Calculated properties

1. Al7BN8 (Cm), interstitial Ru, an ordered alloy: DD-RSH-CAM closest ruthenium–nitrogen distance, charge state +4 2.01 Å, closest ruthenium–nitrogen distance, charge state +3 1.99 Å, closest ruthenium–nitrogen distance, charge state +2 2.10 Å, closest ruthenium–boron distance, charge state 0 1.80 Å, closest ruthenium–boron distance, charge state -1 1.83 Å, closest ruthenium–boron distance, charge state -2 1.85 Å